Calculated properties

We ran r2SCAN+U+rVV10 on KTlCo2Cl6 [C2/c] and found that its largest on-site spin moment (sphere-integrated) is 2.57 Bohr magnetons and its total energy of the lowest non-AM ordering minus that of the lowest AM ordering is -0.1 meV per magnetic atom.
When K2CoSi4O10 [P-1] is calculated with r2SCAN+U, the magnetization M is 0.18 μB/atom.
We ran r2SCAN meta-GGA on BaCaCoN2 [C2/m] and found that its shear modulus is 24.9 GPa, its Young's modulus is 65.3 GPa, its Poisson's ratio is 0.31, its crystal density is 4.60 g/cm^3, its bulk modulus of elasticity is 56.1 GPa and its universal elastic anisotropy index is 0.89.
We ran r2SCAN meta-GGA on La2MgTiO6 [C2/m] and found that its shear modulus is 85.4 GPa, its Young's modulus is 218 GPa, its Poisson's ratio is 0.28, its crystal density is 6.09 g/cm^3, its bulk modulus of elasticity is 161 GPa and its universal elastic anisotropy index is 0.25.
We ran r2SCAN meta-GGA on Y2AgGa3 [P3m1] and found that its CIELAB lightness L* is 81, its color coordinate a* is -1, its CIE 1976 b* coordinate is 6 and its CIELAB chroma C* is 6.
We ran r2SCAN meta-GGA on LiAcCd2O4 [Cmcm] and found that its 2p-projected electron count per O site in the occupied bands is 5.1 and its barycentre of the filled part of the O 2p band referenced to the valence band edge Ev is -1.85 eV.
When Fe3RhIr6 [P2_1/m] is calculated with r2SCAN meta-GGA, the theoretical energy gap is 0.00 eV.
We ran r2SCAN meta-GGA on Sc2TeO6 [P321] and found that its band-gap shift per unit pressure is 21.5 meV/GPa, its theoretical volumetric deformation potential of the energy gap is -3.61 eV, its theoretical change in the smallest direct energy gap per unit volumetric strain is -4.03 eV and its bulk modulus of elasticity is 168 GPa.
We ran r2SCAN meta-GGA on V5W4Pd [P4/mmm] and found that its second-order elastic constant C11 is 370 GPa, its second-order elastic constant C12 is 190 GPa, its second-order elastic constant C13 is 165 GPa, its second-order elastic constant C33 is 352 GPa, its second-order elastic constant C44 is 61.8 GPa and its second-order elastic constant C66 is 55.4 GPa.
When Ca4MgN [Cmcm] is calculated with r2SCAN+rVV10, the (ρλ)_max (worst transport axis) is 55.4 ×10⁻¹⁶ Ω m² and the transport spin polarization is -31 %.
We ran r2SCAN meta-GGA on RbB6 [Pm-3m] and found that its volume per atom is 11.1 Å³/atom.
When Ir-193 Mossbauer data on SrIrGaAl3 [Pmma] is calculated with r2SCAN meta-GGA, the Ir isomer shift δ (vs. Ir metal) is 0.77 mm/s.
We ran r2SCAN+rVV10 shifted to the HSE06 gap on PtPuBr6 [C2/m] and found that its index of refraction at 589 nm for light polarized 33° from the c-axis is 0.14, its nb(589 nm) is 2.26 and its n(589 nm) at 56° from the a axis is 2.31.
When LiTl2V3F12 [R-3m] is calculated with r2SCAN+U, the average Bader charge of Li is 0.93 e, the average Bader charge of Tl is 0.91 e, the average Bader charge of V is 2.13 e and the average Bader charge of F is -0.76 e.
We ran r2SCAN+rVV10 on Sb-121 Mossbauer data on Ba2SrPt4Sb3 [P-4m2] and found that its mean isomer shift δ with respect to InSb is 1.33 mm/s.
When BaIrGe [P2_13] is calculated with r2SCAN meta-GGA, the volume per atom is 25.7 Å³/atom.
We ran r2SCAN+rVV10 on C16H17NO4SZn [P2_1] and found that its formation energy is -0.26 eV atom⁻¹.
When Sc2NiZn [P4/mmm] is calculated with r2SCAN meta-GGA, the ε1 at 633 nm is 1.3 and the imaginary part of the dielectric constant at a wavelength of 633 nm is 12.
We ran r2SCAN meta-GGA on Sc8Co2In [Imm2] and found that its g(EF) is 0.53 per eV per atom.
When Ti2TaGe [P4/mmm] is calculated with r2SCAN meta-GGA, the interband imaginary permittivity ε″ at 3 eV is 16 and the interband imaginary permittivity ε″ at 5 eV is 10.
We ran r2SCAN meta-GGA on K2Ag2Au [Immm] and found that its theoretical electronic band gap Eg with SOC included is 0.00 eV.
We ran r2SCAN meta-GGA on Ca2Ni3Sn2 [Pmma] and found that its unscreened plasma frequency is 2.86 eV, its root-mean-square Fermi velocity is 3.36 ×10⁵ m/s, its ρ0 × λ is 22.2 ×10⁻¹⁶ Ω m², its minimum plasma energy ħω_p is 1.30 eV, its largest intraband plasma frequency is 3.61 eV and its ρ0λ along the best axis is 14.6 ×10⁻¹⁶ Ω m².
When C8H20ClLiO8 [C2/c] is calculated with r2SCAN+rVV10, the electric field gradient Vzz at Li is -0.051 ×10²¹ V/m², the lithium electric field gradient (EFG) asymmetry parameter is 0.85, the magnitude of the Li quadrupole coupling constant is 0.049 MHz, the highest nuclear quadrupole resonance frequency of lithium is 0.027 MHz, the electric field gradient Vzz at Cl is -0.52 ×10²¹ V/m² and the chlorine electric field gradient (EFG) asymmetry parameter is 0.52.
We ran r2SCAN meta-GGA on RbHg(OCN)3 [Pnma] and found that its electric field gradient Vzz at Rb is -1.55 ×10²¹ V/m², its rubidium electric field gradient (EFG) asymmetry parameter is 0.73, its magnitude of the Rb quadrupole coupling constant is 5.02 MHz and its highest nuclear quadrupole resonance frequency of rubidium is 2.73 MHz.